Calculated properties

Task: estimate the DD-r2SCAN result for a carbon-on-oxygen substitution (CO) in m-hafnium oxide (O site with 4 Hf ligands, mean bond length 2.20 Å, net spin moment 1 μB when the charge is -1 and 0 μB when it is -2) (remark: one charge is never the lowest (negative U)).
Answer: mass-weighted displacement ΔQ between the charge states (-1/-2) 2.49 amu^½ Å and largest displacement of an atom between the charge states (-1/-2) 0.10 Å